First-principles data

Cl-covered Ni(111) at a coverage of 4.8 Cl atoms/nm², starting from the clean surface, cell area 0.62 nm² by r²SCAN+rVV10 (remark: its electronic state is in doubt; this method missed its lab check on level shifts) => φ 5.15 eV, Δφ vs. the unmodified surface 0.21 eV
the aqueous cleavage of the Si-Ge bond of Si(SiH3)2(OH)-GeH3 (a cluster model of SiGe) by water, 3 further explicit waters, in pure water, direct path with no adduct by r²SCAN-D4/SMD//B3LYP-D4 (remark: this method missed its lab check) => Gibbs free energy of the reactant complex relative to the separated reactants at 25 °C 7.2 kJ mol⁻¹, G(intermediate) − G(separated reactants) at 25 °C (bond broken, new group on the center) 65.7 kJ mol⁻¹, ΔG of the product complex vs. separated reactants (25 °C) -56.8 kJ mol⁻¹
amorphous Si3N4 slab terminated by NH2 (4.3 nm⁻²) and NH (4.3 nm⁻²), surface Si atom (bonded to 3 N, and to N of the adsorbate; 1.4 Å below the adsorbate-free surface's top heavy atom) beside intact adsorbed Sn(NMe2)4, θ = 0.86 nm⁻² by PBEsol ΔSCF on r²SCAN+rVV10 geometries (remark: its lab check passed, but had no case like this; one small patch, and a learned potential made the glass; the surface is metastable, as it has a lower form; partly dissociated, with a bond stretched by over 18%; a bond of the surface opens) => Si 2p3/2 XPS binding energy referred to the vacuum level of the surface before adsorption and calibrated to a single measured peak 105.92 eV, Si 2p3/2 binding energy shift relative to the substrate peak 0.82 eV
3-layer stack of MoSi2N4 in AbBcBbA BcCaCcB CaAbAaC stacking, site letters run upward through the stack, cations lowercase and anions uppercase by LDA (remark: not checked against measurements) => Δz between the facing atomic planes of layers 1 and 2 (bottom layer = 1) 2.997 Å, Δz between the facing atomic planes of layers 2 and 3 (bottom layer = 1) 2.997 Å
Ta(N(CH3)2)4 adsorbed on Al-terminated Al3Ta(110) by rev-vdW-DF2 (remark: this method missed its lab check) => E_f (vs. Ta(s), CH4(g), NH3(g), H2(g)) 5.11 eV
pair of neutral Cr and Ba atoms in vacuum, most stable electronic state found, E = 0 for the dissociated atoms by scalar-relativistic ωB97M-V (remark: not checked against measurements) => pair potential V(r) at r = 0.7 Å 645.1 eV, pair potential V(r) at r = 0.8 Å 404.0 eV, pair potential V(r) at r = 0.9 Å 254.9 eV, pair potential V(r) at r = 1 Å 159.7 eV, pair potential V(r) at r = 1.1 Å 103.2 eV, pair potential V(r) at r = 1.2 Å 68.40 eV
amorphous multicomponent oxide with In, Ga and Zn cations in a mole ratio of 2:1:2, O atom (bonded to 1 In and 3 Zn; 3.98 Å from the defect) at interstitial H (charge +1; as a hydroxyl; nearest metals Zn at 2.5 Å, Zn at 2.6 Å, In at 2.8 Å, Zn at 2.9 Å and Zn at 3.0 Å) by HSE06 on r²SCAN geometries (remark: such values missed their lab check; a learned potential made the glass) => oxygen-17 quadrupolar coupling C_Q -2.98 MHz
half-reaction [SbF(OH)5]⁻(aq) + 2 H⁺(aq) + 2 e⁻ → [SbF(OH)3]⁻(aq) + 2 H2O by DLPNO-CCSD(T)/CBS//B3LYP-D4 plus ωB97M-V/SMD solvation with no outer waters (remark: the same calculation in ωB97M-V/SMD missed its lab check; the method's mean absolute error on like measurements is 0.29 V) => standard half-cell reduction potential versus SHE 0.40 V
adsorbate-free In2O3(111) in the bixbyite structure, S atom (in C2H5S; bonded to C, and to 2 In of the surface) of reacted EtSH (split into C2H5S (on In) and H (on O)), θ = 0.56 nm⁻² by PBEsol ΔSCF on r²SCAN+rVV10 geometries (remark: not checked against measurements; other products may be lower) => S 2p3/2 core-level shift (CLS) referenced to S bonded to H and C in gas-phase C2H5SH -2.05 eV
surface-bound SiH3CH3 on silicon-terminated CoSi2(111) by rev-vdW-DF2 => zero-point energy change on adsorption (ΔZPE) 0.02 eV, net Bader charge of the adsorbate -0.03 e, adsorbate-induced work function change, one adsorbate per 1.12 nm² -0.05 eV, ω_max of the adsorbate (harmonic) 3022 cm⁻¹
bare C54-TiSi2(001), surface Ti atom (bonded to 8 Si, and to Cl of the adsorbate; 0.1 Å above the adsorbate-free surface's top heavy atom) beside reacted Si2Cl6 (split into Cl2Si2 (on Si and Ti), 3 × Cl (on Ti) and Cl (on Si and Ti)), coverage 0.64 per nm² by r²SCAN+rVV10 (remark: the thin slab distorts; the surface is metastable, as it has a lower form; other products may be lower) => minimum Ti–Si bond length 2.61 Å, longest Ti–Si bond 2.92 Å, Ti–Cl(ads) bond length 2.24 Å
threefold-coordinated Si atom (neighbors Ge, O and Si) with H added near the interface of HfO2/SiO2 on Si0.5Ge0.5(001) biaxially strained to match Si, 0.4 Å into Si0.5Ge0.5 from interface 4, the lower-side (001) Si0.5Ge0.5–SiO2 interface by r²SCAN (remark: one site in one model; shallow levels aren't counted; a lower structure may be missing) => equilibrium defect charge state across the full band gap of Si0.5Ge0.5 0.00 e
reaction AlH(Cp)* → AlH* + (Cp)* on Al/Ni-terminated NiAl(110) by harmonic transition-state theory on optB88-vdW//rev-vdW-DF2 (remark: the same calculation in rev-vdW-DF2 missed its lab check on barriers; the barrier may be too low, as DFT didn't follow the whole path) => decadic logarithm of the forward rate coefficient in s⁻¹ at 200 °C -1.3, decadic logarithm of the forward rate coefficient in s⁻¹ at 300 °C 1.1, decadic logarithm of the forward rate coefficient in s⁻¹ at 400 °C 2.7, common logarithm of the rate constant of the back reaction in s⁻¹ per site, at 300 °C and unit coverages 5.0
c-Si, As_Si–Zn_Si, charge 0, spin 1/2, about Cs symmetry, nucleus: Si with 4 Si at 2.35 to 2.36 Å, 3.81 Å from the atom with the most spin, mean of 2 alike, the lower in isotropic coupling's size of 2 such by DD-PBE0 on HSE06 geometries (remark: the isotropic part lacks core polarization) => isotropic hyperfine constant a(²⁹Si) -4.57 MHz, ²⁹Si dipolar hyperfine coupling T (A∥ = a_iso + 2T) -2.40 MHz
low-density a-InGaZnO4 model with ρ = 5.24 g·cm⁻³, In atom (bonded to 5 O; 3.33 Å from the defect) at an O vacancy holding one H (charge +1; as H on metal; the missing O was bonded to 1 In, 1 Ga and 1 Zn; nearest metals Zn at 1.8 Å, In at 2.0 Å, Ga at 2.8 Å, Zn at 3.0 Å and Zn at 3.3 Å) by r²SCAN (remark: such values missed their lab check, which had only other elements; a learned potential made the glass; the structure isn't a minimum in HSE06) => ¹¹⁵In quadrupole coupling C_Q (eQV_zz/h) -168 MHz, EFG asymmetry parameter η 0.20
A-type La2O3, Al_La, lowest-energy configuration for each charge state by HSE06 (remark: the supercell may bias an open shell's anisotropy; not checked against measurements) => slope of defect formation energy vs. (001) biaxial tensile strain, charge state +1, Fermi level at VBM 207 meV/%, lowest slope of formation energy vs. tensile strain among defect orientations, uniaxial stress along [100], charge +1, Fermi level at the valence band maximum -4 meV/%, strain coefficient of the formation energy (tension positive) for uniaxial loading along [100] with free lateral relaxation, most positive over orientations, charge +1, Fermi level at EV 55 meV/%
Ru (P6_3/mmc, no. 194), niobium on a ruthenium site at a coherent twin boundary (CTB) on (10-12) by RPBE on r²SCAN geometries (remark: not checked against measurements) => segregation energy E_seg at the fault-plane site with the smaller atomic volume, negative if segregation is favourable 0.103 eV, ΔE_seg (most favorable site near the fault, negative = segregation favored) -0.550 eV
gaseous nPrNH2, name: propylamine by binary-encounter-Bethe (BEB) theory on Hartree-Fock orbitals with an ωB97M-V threshold (remark: not checked against measurements) => kiz (Maxwellian, Te = 2 eV) 2e-16 m³/s, kiz (Maxwellian, Te = 3 eV) 1.7e-15 m³/s, kiz (Maxwellian, Te = 5 eV) 1.2e-14 m³/s, kiz (Maxwellian, Te = 10 eV) 6.8e-14 m³/s
gas-phase reaction Al(CH3CH(CH3)O)(CH3)2 + Si(OOH)(OSiH3)3 → Al(OOSi(OSiH3)3)(CH3CH(CH3)O)(CH3) + CH4, second reactant: a molecular model of a hydroperoxide; surface modeled: silica by ωB97M-V//ωB97X-D3(BJ) (remark: not checked against measurements; the new group bends back onto the metal, which a surface may not allow) => ΔH_rxn at 298 K -193.1 kJ mol⁻¹, molar Gibbs energy change on reaction at 100 °C and a pressure of 1 bar -151.9 kJ mol⁻¹, molar Gibbs energy change on reaction at 200 °C and a pressure of 1 bar -141.2 kJ mol⁻¹, molar Gibbs energy change on reaction at 300 °C and a pressure of 1 bar -130.6 kJ mol⁻¹, molar Gibbs energy change on reaction at 400 °C and a pressure of 1 bar -120.1 kJ mol⁻¹
adsorption system AlH(N(CH3)3) on iridium (111) by rev-vdW-DF2 (remark: a bond is so stretched that an adsorbate may be little more than its pieces) => d(Al_ads–Ir_surf), shortest 2.39 Å, d(H_ads–Ir_surf), shortest 1.64 Å, aluminum–nitrogen bond length in the adsorbate 1.99 Å, carbon–nitrogen bond length in the adsorbate 1.49 Å
interstitial F in amorphous In-Ga-Zn oxide (In:Ga:Zn = 4:2:3), at a site where it rests at charge -1 as a fluoride ion, with F bonded to In at 2.09 Å, In at 2.09 Å, Fermi level at the conduction band minimum, against ½F2 by r²SCAN (remark: a learned potential made the glass; not checked against measurements; one site in one model; includes a lasting rearrangement of the glass) => E_form, charge state -1 -3.99 eV
inward hopping of O atoms at the Al3Sc(111) surface with Al/Sc termination, O coverage 4.6 nm⁻² (4 per cell), least strongly bound atom, lowest-energy adsorption site → lowest-energy subsurface site (depth ≤ 2.15 Å), others stay on the surface by BEEF-vdW on rescaled rev-vdW-DF2 geometries (remark: not checked against measurements) => overall electronic energy barrier (w/o ZPVE) 0.87 eV
neutral complex [Co(OH)2(H2O)4] in water, S = 3/2 state in an octahedral environment by B3LYP-D4/C-PCM with no outer waters => highest harmonic frequency 3837 cm⁻¹
CH2CHCHCH2 adspecies on the Al termination of CuAl2(001) (theta phase) by RPBE//rev-vdW-DF2 (remark: the same calculation in rev-vdW-DF2 missed its lab check) => E_ads (negative if bound) -0.89 eV, formation energy relative to CH4(g) and H2(g) 4.18 eV